Calculated properties

At the PBEsol ΔSCF on r2SCAN+rVV10 geometries level, an N atom (bonded to 2 C and Sn, and to Ta of the surface; one of 2 alike) of intact adsorbed Sn(NMe2)4 on distorted, bare (100) slab of cubic TaN (adsorbate coverage of 0.65 per nm²) (remark: not checked against measurements; the thin slab distorts; the surface is metastable, as it has a lower form; the slab is probably too thin, so it may be 0.4 eV off; at best metastable, as a reacted form is lower) shows a N 1s BE shift vs. N bonded to 2 C and Sn in Sn(NMe2)4(g) (WF of adsorbate-free surface added) of -0.51 eV. At the RPBE on r2SCAN geometries level, the point defect Nb_Ni in orthorhombic Ni₂Si (dinickel silicide) in Pnma (lowest-energy inequivalent site, rich limits bounded by the elemental phases or spontaneous vacancy formation, competing compounds not considered) (remark: not checked against measurements) shows a dissolution energy of Nb from bulk Nb (Ni-rich) of 0.77 eV and a dissolution energy of Nb from bulk Nb (Si-rich) of 0.00 eV. According to PBEsol, the band of the bend of OH bonded to Si (mixed with the Si-O stretch of OH bonded to Si; motion of the slab's own bonds; the higher in wavenumber of 2 such; one mode per cell) at the reacting site before the step Ga-O-H* + HfCl4 → Ga-O-HfCl3* + HCl (earlier: GaMe3 binds at O-H and loses Me as CH4, then H2O replaces the grafted group's Me with OH, releasing CH4 (twice)) on (101)-oriented alpha-cristobalite SiO₂ with 4.9 Q3 Si-OH surface sites per nm² (slab model with a cell area of 1.6 nm²) (remark: not checked against measurements; another conformer than in r2SCAN+rVV10; rough, from few k-points) has an in-plane IR intensity per cell (x + y) of 90 km/mol. At the harmonic transition-state theory on r2SCAN+rVV10//rev-vdW-DF2 level, the reaction Ru(cymene)(tmm)* → Ru(cymene)* + tmm* on Ru(0001) precovered with 7.5 O per nm² (1.59 nm² cell, cymene: p-cymene, tmm: trimethylenemethane) (remark: the same calculation in rev-vdW-DF2 missed its lab check on clean surfaces' barriers; only an estimate, as no saddle converged; may be too fast, as any rise to the separated fragments isn't counted) shows a log10 of the forward rate coefficient in s⁻¹ at 200 °C of 10.4, a log10 of the forward rate coefficient in s⁻¹ at 300 °C of 10.8 and a log10 of the forward rate coefficient in s⁻¹ at 400 °C of 11.1. According to r2SCAN, a Zr atom (bonded to 7 O at 2.12 to 2.57 Å; 2.0 Å from the defect's centre; 5.2 Å into the orthorhombic Hf0.5Zr0.5O2 from the electrode's outer plane that the polarization points towards) at an O vacancy (3.9 Å into the orthorhombic Hf0.5Zr0.5O2 from the electrode's outer plane that the polarization points towards) in a stack of orthorhombic Hf₀.₅Zr₀.₅O₂ capacitor with TiN(111) electrodes and an excess of 5.6 oxygen atoms per nm² (remark: one small model of the interface; the oxide has a head-to-head domain wall) has a Bader charge on Zr in the ground state of 2.21 e. At the PBEsol on HSE06 geometries level, N on O's site next to N on O's site in HfO2 in Pca21 (charge +3, spin 1/2, on the O site with 3 Hf at a mean 2.10 Å and the O site with 4 Hf at a mean 2.18 Å, about C1 symmetry, nucleus: Hf with 5 O at 1.96 to 2.16 Å and 2 N at 2.24 to 2.40 Å, 2.4 Å from the atom with the most spin) (remark: the electron may be partly the host's own; the isotropic part lacks core polarization) shows an isotropic component of the ¹⁷⁷Hf hyperfine tensor of -12.0 MHz and an axial part (A∥ − A_iso)/2 of the ¹⁷⁷Hf hyperfine tensor of 7.16 MHz. According to HSE06 ΔSCF on r2SCAN+rVV10 geometries, a surface N atom (bonded to H and 3 Ga; level with the adsorbate-free surface's top heavy atom) beside reacted H2O2 (split into HO2 (on Ga) and H (on N)) on clean GaN(10-10) (adsorbate coverage of 1.01 per nm²) (remark: its lab check passed, but had no case like this; other products may be lower) has a N 1s BE (vs. E_vac of the adsorbate-free surface, one-point calibration to experiment) of 402.74 eV and a N 1s relative binding energy (substrate line set to zero) of 0.95 eV. According to transition-state theory on r2SCAN+rVV10, the reaction Ti(NMe2)4 → Ti(NMe2)3* + NMe2* (dissociative adsorption) on W(110) with an ordered (2×1) O adlayer in triply coordinated sites at θ = 1/2 (1.13 nm² simulation cell) (remark: this method missed its lab check on barriers) has a log10 of the rate constant in s⁻¹ from the adsorbed state at 100 °C of 11.6, a log10 of the rate constant in s⁻¹ from the adsorbed state at 200 °C of 11.9, a log10 of the rate constant in s⁻¹ from the adsorbed state at 300 °C of 12.1 and a log10 of the rate constant in s⁻¹ from the adsorbed state at 400 °C of 12.2. At the HSE06 level, Sn_Si–N_Si in diamond cubic silicon (spin-polarized, total moment 1 μB at charge state 0 and 0 μB at charge state -1) (remark: such values missed their lab check) shows an emission FWHM at 0 K for hole capture in charge state -1 of 0.19 eV. At the binary-encounter-Bethe (BEB) theory on G0W0 levels//ωB97X-D3(BJ) level, gaseous CHFClI (name: chlorofluoroiodomethane) (remark: not checked against measurements) shows a total electron-impact ionization cross section at 12 eV of 0.642 Å², a total electron-impact ionization cross section at 15 eV of 2.23 Å², a total electron-impact ionization cross section at 20 eV of 4.77 Å², a total electron-impact ionization cross section at 30 eV of 8.31 Å², a total electron-impact ionization cross section at 50 eV of 11.1 Å² and a total electron-impact ionization cross section at 70 eV of 11.5 Å². At the r2SCAN with a full core hole level, an O atom (of a hydroxyl; neighbours Ga at 1.88 Å (which has 5 O), Zn at 1.96 Å (4 O); H at 1.002 Å; 1.0 Å from the defect) at interstitial H (charge +1; as a hydroxyl; nearest metals Zn at 2.3 Å, Ga at 2.3 Å, Zn at 2.8 Å, Ga at 2.9 Å and Ga at 3.0 Å) in amorphous In-Ga-Zn oxide (In:Ga:Zn = 1:3:2) (remark: such values missed their lab check; a learned potential made the glass; includes a lasting rearrangement of the glass) shows a change in oxygen K-edge X-ray absorption onset energy from that of the same atom without the defect of 1.13 eV and a change in oxygen K-edge X-ray absorption centroid energy from that of the same atom without the defect of 0.76 eV. According to PBEsol on HSE06 geometries, the point defect Ga_Ge in rutile germanium dioxide in P4₂/mnm (charge 0, spin 1/2, about Cs symmetry, nucleus: Ga with 6 O at 1.88 to 2.06 Å, part of the defect, 2.06 Å from the atom with the most spin) has a ⁶⁹Ga nuclear quadrupole coupling eQV_zz/h of -12.2 MHz and a spin density integrated over the atom's Voronoi cell of -0.004 electrons. According to HSE06 ΔSCF on r2SCAN+rVV10 geometries, a C atom (bonded to 3 H and Al; one of 3 alike) of intact adsorbed AlMe3 on hydroxylated anatase TiO₂(001) surface (4.7 terminal OH/nm²) (adsorbate coverage of 0.78 per nm²) (remark: not checked against measurements; the real surface's full reconstruction is left out; at best metastable, as a reacted form is lower) has a C 1s binding energy shift relative to C bonded to 3 H and Al in gas-phase trimethylaluminum of -1.39 eV. According to r2SCAN, an O atom (bonded to 2 In and 2 Zn; 3.86 Å from the defect) at interstitial H (charge +1; as a hydroxyl; nearest metals Zn at 2.4 Å, Ga at 2.5 Å, In at 2.7 Å, In at 2.7 Å and In at 3.0 Å) in amorphous multicomponent oxide with In, Ga and Zn cations in a mole ratio of 5:1:6 (remark: such values missed their lab check; a learned potential made the glass; includes a lasting rearrangement of the glass) has a ¹⁷O quadrupolar coupling constant C_Q of 2.35 MHz and an EFG tensor asymmetry of 0.26. At the rev-vdW-DF2 level, cyclo[C(CHCH)CHCHCHCH]* → CHCHCHCHCCHCH* on Rh(100) (remark: this method missed its lab check) shows an intrinsic activation energy of the surface step, from the adsorbed reactant of 1.03 eV. At the PBEsol ΔSCF on r2SCAN+rVV10 geometries level, a surface Co atom (bonded to 9 Co, and to O and C of the adsorbate; level with the adsorbate-free surface's top heavy atom; one of 2 alike) beside the adsorbed product of the step Mo(CO)6 → Mo(CO)5* + CO* on bare (0001)-oriented cobalt surface (adsorbate coverage of 1.19 per nm²) (remark: its lab check passed, but had no case like this; its calibration, in a metal, may not carry over; the product may have lower forms; about the mean of a spin-split line) shows a Co 2p3/2 core-level binding energy (CLBE, Fermi-level reference, aligned to one measured peak) of 778.26 eV.